Calculated properties

compound	space group	system	functional	remark	result
Ag3SbS4	Pnma	no spin	r2SCAN+rVV10	-	formation energy per atom -0.14 eV atom⁻¹
scheelite-type YAsO$_{4}$	-	-	DFT (r2SCAN)	-	net spin moment 0.00 Bohr magnetons per atom
TlSn2Br5	Pna21	-	hybrid DFT (HSE06)	-	hole density-of-states effective mass (HSE06) 1.82 m₀; valence band complexity factor N$_{v}$*K* from HSE06 1.1; m$_{h}$* in the lightest direction (HSE06) 0.94 m₀; m$_{h}$* in the heaviest direction (HSE06) 3.19 m₀; min[E$_{VB1}$(k) − E$_{VB2}$(k)] for the top two valence bands near the VBM (HSE06) 0.13 eV; assured hole Fermi surface complexity factor (HSE06) 1.1
NaAlSi$_{7}$P$_{2}$	P2$_{1}$/m	-	hybrid DFT (HSE06)	-	net spin moment 0.00 Bohr magnetons per atom
GeSi$_{2}$O$_{6}$	P2$_{1}$2$_{1}$2$_{1}$	-	DFT (r2SCAN)	without LO-TO splitting	top zone-centre optical mode 1227 cm⁻¹
Sc$_{2}$TcH$_{6}$	Fm$\bar{3}$m	-	DFT (r2SCAN)	-	atomic volume 8.4 Å³ per atom
Cs$_{2}$TiSnW$_{2}$O$_{8}$(AsO$_{4}$)$_{2}$	P1	-	DD-r2SCANH with spin-orbit coupling	-	theoretical band-gap energy 6.57 eV
ZnBe31O32	P-43m	temperature: 300	DFT (r2SCAN)	-	phonon thermal conductivity κ$_{ph}$ in the direction where it is highest, from the Boltzmann equation with r2SCAN at 300 K 97.55 W/m·K; direction-averaged phonon thermal conductivity of the isotopically pure crystal at 300 K from the Boltzmann transport equation with r2SCAN 100.51 W/m·K; Γ$_{4ph}$/Γ$_{total}$ of heat-carrying phonons at 300 K (r2SCAN, BTE) 3.6 %; phonon MFP at 50% of cumulative κ$_{L}$ at 300 K from the Boltzmann transport equation with r2SCAN 65.8 nm; phononic thermal conductivity κ$_{ph}$ parallel to the crystallographic a axis at 300 K from the BTE at the r2SCAN level 97.55 W/m·K; κ$_{ph}$(300 K) parallel to b from the Peierls–Boltzmann equation at the r²SCAN level 97.55 W/m·K
Ba4Nb3O10	I4/mmm	-	DFT (r2SCAN)	-	ρ$_{el}$-ph (T = 300 K, lowest-resistivity direction) 14.30 micro-ohm cm
Sr3NdO4	Pm-3m	(100) surface	DFT (r2SCAN)	-	γ$_{surf}$ 0.58 J/m²
Hf$_{3}$Cu$_{4}$Si$_{2}$	P$\bar{6}$2m	-	DFT (r2SCAN)	-	shear modulus 90 GPa; Young's modulus of elasticity 227 GPa
NaBa$_{2}$CoN$_{2}$	P4$_{2}$/mnm	-	DFT (r2SCAN)	-	shear modulus 21 GPa; Young's modulus of elasticity 55 GPa